Relaxed structures from a DFT study of Pt on Si's site in SiGe (F-43m); an ordered alloy

They can include metastable forms, forms that only their symmetry keeps from distorting, and reference structures, such as a clean host or a free molecule. Many lattices were held, and may come from another functional. Learned potentials proposed many of the starting structures, and made any amorphous part.

A supercell with the defect (108 Ge, 1 Pt and 107 Si atoms, charge +1, net moment 1 μB), relaxed in HSE06:
216
Lattice="-0.0001 0 -16.6403 16.6402 0 0.0001 0 -16.6402 0" pbc="T T T"
Ge 13.85 -13.85 -16.638
Ge 11.092 -11.092 -16.639
Ge 2.776 -8.321 -16.638
Ge 8.328 -8.328 -16.635
Ge 5.568 -5.568 -16.624
Ge 0.018 -5.546 -16.634
Ge 2.827 -2.822 -16.584
Ge 8.322 -2.776 -16.638
Ge 5.548 -0.017 -16.632
Si 1.411 -15.273 -15.274
Si 6.933 -15.255 -15.252
Si 12.48 -15.254 -15.26
Si 9.707 -12.481 -15.255
Si 15.255 -12.48 -15.26
Si 1.387 -9.706 -15.253
Si 6.937 -9.71 -15.251
Si 12.482 -9.707 -15.255
Si 9.711 -6.937 -15.252
Si 15.256 -6.932 -15.253
Si 9.706 -1.387 -15.253
Si 15.273 -1.411 -15.273
Si 4.164 -12.476 -15.25
Si 4.166 -6.944 -15.247
Si 1.399 -4.185 -15.228
Si 6.944 -4.166 -15.247
Si 12.475 -4.164 -15.25
Si 4.187 -1.398 -15.226
Ge 13.881 -16.632 -13.883
Ge 5.545 -13.87 -13.868
Ge 11.093 -13.868 -13.868
Ge 16.632 -13.881 -13.884
Ge 2.774 -11.092 -13.867
Ge 8.322 -11.096 -13.865
Ge 13.868 -11.093 -13.868
Ge 0.002 -8.319 -13.867
Ge 5.552 -8.33 -13.861
Ge 11.096 -8.322 -13.865
Ge 8.33 -5.553 -13.861
Ge 13.87 -5.545 -13.868
Ge 0.018 -2.781 -13.866
Ge 11.092 -2.774 -13.867
Ge 2.781 -0.017 -13.865
Ge 8.319 -0.003 -13.866
Ge 2.789 -5.569 -13.844
Ge 5.57 -2.788 -13.843
Si 4.161 -15.255 -12.481
Si 9.706 -15.254 -12.483
Si 15.257 -15.257 -12.483
Si 1.391 -12.489 -12.491
Si 6.934 -12.482 -12.48
Si 12.48 -12.48 -12.484
Si 4.162 -9.711 -12.476
Si 9.708 -9.708 -12.48
Si 15.254 -9.706 -12.483
Si 1.387 -6.946 -12.468
Si 6.936 -6.936 -12.478
Si 12.482 -6.934 -12.48
Si 4.167 -4.166 -12.47
Si 9.711 -4.162 -12.477
Si 15.255 -4.161 -12.481
Si 1.389 -1.389 -12.476
Si 6.946 -1.387 -12.467
Si 12.489 -1.391 -12.491
Ge 2.773 -13.869 -11.096
Ge 8.32 -13.869 -11.094
Ge 13.865 -13.865 -11.098
Ge -0.001 -11.096 -11.102
Ge 5.548 -11.096 -11.092
Ge 11.093 -11.093 -11.094
Ge 2.779 -8.329 -11.085
Ge 8.322 -8.322 -11.092
Ge 13.869 -8.32 -11.094
Ge 5.553 -5.553 -11.083
Ge 0.002 -5.548 -11.095
Ge 11.096 -5.548 -11.092
Ge 2.776 -2.776 -11.092
Ge 8.329 -2.779 -11.085
Ge 13.869 -2.773 -11.096
Ge 0.002 -0.002 -11.093
Ge 5.548 -0.003 -11.094
Ge 11.096 0.001 -11.102
Si 1.386 -15.252 -9.709
Si 6.931 -15.254 -9.707
Si 12.477 -15.252 -9.713
Si 4.159 -12.481 -9.707
Si 9.705 -12.48 -9.708
Si 15.252 -12.477 -9.713
Si 1.386 -9.708 -9.705
Si 6.934 -9.708 -9.706
Si 12.48 -9.705 -9.708
Si 4.162 -6.937 -9.703
Si 9.708 -6.934 -9.706
Si 15.254 -6.931 -9.708
Si 1.387 -4.161 -9.708
Si 6.937 -4.162 -9.703
Si 12.481 -4.159 -9.707
Si 4.161 -1.387 -9.707
Si 9.708 -1.386 -9.705
Si 15.252 -1.386 -9.709
Ge 13.861 -16.637 -8.331
Ge 5.546 -13.868 -8.321
Ge 11.091 -13.865 -8.323
Ge 16.637 -13.861 -8.331
Ge 2.775 -11.092 -8.322
Ge 8.319 -11.094 -8.32
Ge 13.865 -11.091 -8.323
Ge -0.002 -8.312 -8.317
Ge 5.548 -8.322 -8.317
Ge 11.093 -8.319 -8.32
Ge 2.774 -5.546 -8.322
Ge 8.322 -5.548 -8.317
Ge 13.867 -5.546 -8.321
Ge -0.001 -2.772 -8.325
Ge 5.546 -2.774 -8.322
Ge 11.091 -2.775 -8.322
Ge 2.772 0.001 -8.325
Ge 8.312 0.001 -8.317
Si 15.242 -15.242 -6.95
Si 4.154 -15.254 -6.934
Si 9.701 -15.252 -6.936
Si 1.375 -12.471 -6.943
Si 6.93 -12.48 -6.933
Si 12.476 -12.476 -6.938
Si 4.159 -9.707 -6.932
Si 9.705 -9.705 -6.933
Si 15.252 -9.701 -6.936
Si 1.391 -6.923 -6.925
Si 6.934 -6.934 -6.931
Si 12.48 -6.93 -6.933
Si 4.164 -4.164 -6.938
Si 9.706 -4.159 -6.932
Si 15.254 -4.154 -6.934
Si 1.382 -1.382 -6.941
Si 6.922 -1.391 -6.925
Si 12.47 -1.376 -6.943
Ge 11.082 -16.637 -5.552
Ge 16.629 -16.629 -5.573
Ge 13.861 -13.861 -5.553
Ge 2.776 -13.849 -5.564
Ge 16.638 -11.083 -5.552
Ge 2.771 -2.772 -5.565
Ge 13.848 -2.778 -5.566
Ge 5.53 -16.632 -5.532
Ge 8.316 -13.865 -5.548
Ge 5.546 -11.093 -5.545
Ge 11.091 -11.091 -5.548
Ge 2.773 -8.317 -5.545
Ge 8.319 -8.32 -5.545
Ge 13.865 -8.316 -5.548
Ge 5.545 -5.545 -5.544
Ge 11.092 -5.546 -5.545
Ge 16.632 -5.53 -5.533
Ge 8.318 -2.773 -5.545
Si 6.931 -15.257 -4.156
Si 1.356 -15.229 -4.185
Si 12.463 -15.242 -4.172
Si 4.154 -12.48 -4.159
Si 9.701 -12.477 -4.162
Si 15.242 -12.464 -4.171
Si 1.386 -9.704 -4.161
Si 6.931 -9.706 -4.159
Si 12.477 -9.701 -4.162
Si 4.16 -6.932 -4.158
Si 9.706 -6.931 -4.159
Si 15.257 -6.931 -4.156
Si 6.932 -4.161 -4.158
Si 12.479 -4.154 -4.159
Si 9.704 -1.386 -4.161
Si 15.225 -1.356 -4.189
Si 1.41 -4.139 -4.141
Si 4.14 -1.411 -4.141
Ge 2.72 -16.618 -2.797
Ge 13.841 -16.629 -2.784
Ge 5.53 -13.881 -2.781
Ge 11.083 -13.861 -2.776
Ge 16.629 -13.842 -2.785
Ge 2.772 -11.089 -2.774
Ge 8.311 -11.096 -2.775
Ge 13.862 -11.083 -2.776
Ge 0.002 -8.32 -2.772
Ge 5.547 -8.319 -2.771
Ge 11.096 -8.312 -2.775
Ge 2.78 -5.546 -2.755
Ge 8.319 -5.548 -2.771
Ge 13.881 -5.53 -2.781
Ge 5.547 -2.78 -2.755
Ge 11.089 -2.772 -2.774
Ge 16.612 -2.718 -2.802
Ge 8.32 -0.002 -2.771
Si 4.139 -15.274 -1.363
Si 9.704 -15.252 -1.387
Si 15.23 -15.23 -1.417
Si 1.382 -12.473 -1.391
Si 6.922 -12.489 -1.382
Si 12.472 -12.472 -1.398
Si 4.161 -9.706 -1.386
Si 9.708 -9.708 -1.387
Si 15.252 -9.704 -1.387
Si 1.389 -6.937 -1.384
Si 6.945 -6.945 -1.386
Si 12.488 -6.923 -1.382
Si 4.184 -4.184 -1.373
Si 9.706 -4.161 -1.386
Si 15.273 -4.139 -1.364
Si 6.937 -1.389 -1.384
Si 12.472 -1.382 -1.391
Pt 1.427 -1.432 -1.348
Ge 16.619 -16.62 -0.052
Ge 8.318 -13.869 0
Ge 2.772 -13.849 -0.002
Ge -0.001 -11.089 -0.001
Ge 5.546 -11.092 0.001
Ge 13.869 -8.317 0
Ge 11.092 -5.546 0.001
Ge 13.849 -2.772 -0.002
Ge 11.089 0.001 -0.001
